Q: What does RPBE give for Ga₂ZnLi₃Na₃ in Cm (remark: doubtful: it includes the strain energy of another functional's geometry)?
A: The formation energy referenced to the C2/m phases of Na₆ZnGa₂ and Li₆ZnGa₂ is 49.63 meV per atom.

Task: estimate the r²SCAN+D3(BJ) result for Ga₂ZnLi₂Na₄ in Cm (remark: doubtful: it includes the strain energy of another functional's geometry).
Answer: formation energy referenced to the C2/m phases of Na₆ZnGa₂ and Li₆ZnGa₂ 38.96 meV per atom